{"compound": "Mn2Co3Tl intermetallic", "space_group": "Cmmm, no. 65", "method": "GGA-PBEsol", "lowest Γ-point phonon frequency excluding acoustic modes (imaginary reported as negative) [cm-1]": 79.49}
{"compound": "potassium sodium lutetium fluoride (K2NaLuF6)", "space_group": "I4/m, no. 87", "method": "HISS+SOC", "mean atomic volume [Å³ per atom]": 16.3}
{"compound": "ZnIn4P4Se", "space_group": "R3m, no. 160", "method": "r²SCAN", "remark": "without LO-TO splitting", "highest-frequency Γ mode without LO–TO splitting [cm-1]": 355}
{"compound": "CSi5", "space_group": "P3m1, no. 156", "method": "DFT-LDA", "mean atomic volume [Å³ per atom]": 16.2}
{"compound": "lutetium copper germanide (LuCuGe)", "space_group": "P63mc, no. 186", "method": "r²SCAN", "remark": "doubtful", "electrical resistivity at 300 K [μΩ-cm]": 25.7}
{"compound": "KRbAg2O4", "space_group": "Amm2", "method": "HSE", "computed bandgap energy [eV]": 2.53}
{"compound": "AgZn2 intermetallic", "space_group": "P-3m1, no. 164", "system": "using the PtZn2 cell parameters", "method": "HSE", "N(E) within ~0.2 eV of E_F [states/eV per atom]": 0.219, "mean Fermi speed [10⁵ m/s]": 13.23}
{"compound": "Y3Se2SF3", "space_group": "R32", "method": "DD-RSH-CAM+SOC", "computed bandgap energy [eV]": 2.79}
{"compound": "Hg3ZnS3Se", "space_group": "P3m1, no. 156", "method": "r²SCAN", "lowest Γ-point phonon frequency excluding acoustic modes (imaginary reported as negative) [cm-1]": 14.79}
{"compound": "strontium palladium hydride (SrPdH4)", "space_group": "Immm, no. 71", "system": "+1.5% shear, axes [001] and [100]", "method": "r²SCAN", "lowest Γ-point phonon frequency excluding acoustic modes (imaginary reported as negative) [cm-1]": 106.7, "average high-frequency dielectric constant": 4.927, "mean long-wavelength refractive index": 2.220}
{"compound": "cesium rubidium palladium hydride (CsRbPdH4)", "space_group": "Pmmm, no. 47", "method": "r²SCAN", "E_f [eV per atom]": -0.33}
{"compound": "HfTiSi2O8", "space_group": "C222, no. 21", "system": "uniaxially strained by -1.5% along [010]", "method": "r²SCAN", "strain energy E_s [meV per atom]": 1.685, "uniaxial stress σ (positive in tension) [GPa]": -3.372}